crystal	case	method	remark	result
amorphous In-Ga-Zn oxide (In:Ga:Zn = 1:3:2)	Zn atom (bonded to 4 O; 3.53 Å from the defect) at interstitial H (charge -1; as H on metal; nearest metals Ga at 1.5 Å, Zn at 2.6 Å, Ga at 3.0 Å, Ga at 3.0 Å and Ga at 3.1 Å)	LAK on r2SCAN geometries	such values missed their lab check; a learned potential made the glass; usually not the lowest form at this charge	quadrupole coupling C_Q of ⁶⁷Zn 22.2 MHz
InGaZnO4 (amorphous, low density, 4.75 g/cm³)	Zn atom (bonded to 4 O; 2.98 Å from the defect) at interstitial H (charge -1; as a hydroxyl; nearest metals Ga at 2.3 Å, In at 2.6 Å, Zn at 3.0 Å, Ga at 3.1 Å and In at 3.1 Å)	HSE06 on r2SCAN geometries	such values missed their lab check; a learned potential made the glass; metals trap two of the electrons, and in HSE06 such forms are almost never as stable as charge +1	quadrupole coupling C_Q of ⁶⁷Zn -17.7 MHz
amorphous In-Ga-Zn oxide (In:Ga:Zn = 1:1:4)	Zn atom (bonded to 4 O; 3.95 Å from the defect) at interstitial H (charge -1; as a hydroxyl; nearest metals Zn at 2.5 Å, Zn at 2.5 Å, Zn at 2.5 Å, Zn at 2.6 Å and Zn at 3.1 Å)	LAK on r2SCAN geometries	such values missed their lab check; a learned potential made the glass; metals trap two of the electrons, and in HSE06 such forms are almost never as stable as charge +1	quadrupole coupling C_Q of ⁶⁷Zn 20.6 MHz
amorphous In-Zn oxide (In:Zn = 1:3)	Zn atom (bonded to 4 O; 2.45 Å from the defect) at interstitial H (charge +1; as a hydroxyl; nearest metals Zn at 2.4 Å, Zn at 2.5 Å, Zn at 2.5 Å, Zn at 2.5 Å and In at 2.6 Å)	LAK on r2SCAN geometries	such values missed their lab check; a learned potential made the glass	quadrupole coupling C_Q of ⁶⁷Zn 16.0 MHz
a-InGaZnO (In:Ga:Zn = 1:1:2)	Zn atom (bonded to 5 O at 2.01 to 2.24 Å), defect-free, quenched sample 4	HSE06 on r2SCAN geometries	such values missed their lab check; a learned potential made the glass	quadrupole coupling C_Q of ⁶⁷Zn -8.4 MHz
amorphous InZnO_x (In/Zn = 5/1)	Zn atom (bonded to 4 O; 2.50 Å from the defect) at interstitial H (charge +1; as a hydroxyl; nearest metals In at 2.4 Å, Zn at 2.5 Å, In at 2.6 Å, Zn at 2.9 Å and In at 3.2 Å)	HSE06 on r2SCAN geometries	such values missed their lab check; a learned potential made the glass; the sign means little, as η is near 1	quadrupole coupling C_Q of ⁶⁷Zn 17.7 MHz
a-InGaZnO (In:Ga:Zn = 3:2:1)	Zn atom (bonded to 4 O at 1.94 to 2.01 Å), defect-free, quenched sample 2	LAK on r2SCAN geometries	such values missed their lab check; a learned potential made the glass	quadrupole coupling C_Q of ⁶⁷Zn -16.9 MHz
amorphous InZnO_x (In/Zn = 1/5)	Zn atom (with a share of the trapped electrons; neighbours O at 1.96, 2.01 and 2.06 Å; nearest metal Zn at 2.48 Å; 3.6 Å from the defect) at interstitial H (charge -1; as a hydroxyl; nearest metals Zn at 2.4 Å, Zn at 2.5 Å, In at 2.6 Å, Zn at 2.7 Å and In at 2.9 Å)	DFT-r2SCAN	such values missed their lab check; a learned potential made the glass; it may ionize in a larger cell; metals trap two of the electrons, and in HSE06 such forms are almost never as stable as charge +1	quadrupole coupling C_Q of ⁶⁷Zn -10.6 MHz; field-gradient asymmetry η 0.22
a-InGaZnO (In:Ga:Zn = 4:1:1)	Zn atom (with a share of the trapped electrons; neighbours O at 1.93, 1.94 and 2.15 Å; nearest metal In at 2.64 Å; 1.76 Å from the defect) at an O vacancy holding one H (charge -1; as H on metal; the missing O was bonded to 2 In, 1 Ga and 1 Zn; nearest metals Zn at 1.8 Å, In at 1.8 Å, Zn at 2.5 Å, In at 2.7 Å and In at 3.5 Å)	LAK on r2SCAN geometries	such values missed their lab check; a learned potential made the glass; it may ionize in a larger cell; metals trap two of the electrons, and in HSE06 such forms are almost never as stable as charge +1	quadrupole coupling C_Q of ⁶⁷Zn 24.5 MHz; field-gradient asymmetry η 0.33
amorphous GaZnO_x (Ga/Zn = 1/5)	Zn atom (neighbours O at 1.96, 1.99 and 2.02 Å; H at 1.70 Å; nearest metal Zn at 2.80 Å; 1.7 Å from the defect) at interstitial H (charge -1; as H on metal; nearest metals Zn at 1.7 Å, Zn at 1.8 Å, Zn at 2.6 Å, Zn at 3.3 Å and Zn at 3.3 Å)	LAK on r2SCAN geometries	such values missed their lab check; a learned potential made the glass; usually not the lowest form at this charge	quadrupole coupling C_Q of ⁶⁷Zn -10.1 MHz; field-gradient asymmetry η 0.63
amorphous GaZnO_x (Ga/Zn = 1/1)	Zn atom (bonded to 4 O at 1.94 to 2.21 Å), defect-free, quenched sample 1	DFT-r2SCAN	such values missed their lab check; a learned potential made the glass	quadrupole coupling C_Q of ⁶⁷Zn 29.2 MHz; field-gradient asymmetry η 0.02
amorphous In-Ga-Zn oxide (In:Ga:Zn = 3:1:2)	Zn atom (bonded to 5 O at 1.95 to 2.23 Å), defect-free, quenched sample 7	r2SCAN with semicore states	such values missed their lab check; a learned potential made the glass	quadrupole coupling C_Q of ⁶⁷Zn 26.7 MHz